First-principles data

crystal & system & functional & remark & result \\
\hline
Si vacancy near the SiO$_{2}$/Si$_{0.75}$Ge$_{0.25}$(110) interface (Si$_{0.75}$Ge$_{0.25}$ strained to Si) & Si$_{0.75}$Ge$_{0.25}$ side of interface 2, d = 0.8 Å, NN = 1 O + 3 Si & HISS & one site in one model; one charge is only metastable; includes a wider rearrangement of the stack; its rebonding leaves an atom further out short of a bond; not converged with the cell's size; the same calculation in HSE06 missed its lab check & (+2/+1) charge transition level above the VBM of Si$_{0.75}$Ge$_{0.25}$ -0.39 eV; (+2/0) charge transition level above the VBM of Si$_{0.75}$Ge$_{0.25}$ -0.52 eV; (+1/0) charge transition level above the VBM of Si$_{0.75}$Ge$_{0.25}$ -0.65 eV \\
near-interface hydrogen interstitial in HfO$_{2}$/SiO$_{2}$/strained Si$_{0.75}$Ge$_{0.25}$(001) (lattice-matched in plane to Si) & 3.7 Å into the Si0.75Ge0.25 from interface 1, the upper (001) face of Si0.75Ge0.25 against SiO2, bonded to 2 Si at charge +1, bonded to 1 Si at charge -1 & HSE06 & one site in one model; this method missed its lab check & (0/-1) charge transition level above the VBM of Si$_{0.75}$Ge$_{0.25}$ 0.56 eV; E$_{C}$ − E$_{t}$ (0/-1, Si$_{0.75}$Ge$_{0.25}$) 0.36 eV; thermodynamic transition level ε(0/-1) relative to the valence band maximum of amorphous SiO$_{2}$ 4.79 eV; E$_{CBM}$(a-SiO$_{2}$) − ε(0/-1) 2.69 eV; thermodynamic transition level ε(0/-1) relative to the valence band maximum of amorphous HfO$_{2}$ 4.02 eV; E$_{CBM}$(a-HfO$_{2}$) − ε(0/-1) 1.53 eV \\
interstitial H near the interface of pseudomorphic Si on Si0.75Ge0.25(001) & 6.8 Å into the Si from interface 1, bonded to 2 Si at charge +1, bonded to 1 Si at charge -1 & HISS & one site in one model; a metastable level in HSE06; the same calculation in HSE06 missed its lab check & (0/-1) charge transition level above the VBM of Si$_{0.75}$Ge$_{0.25}$ 0.72 eV \\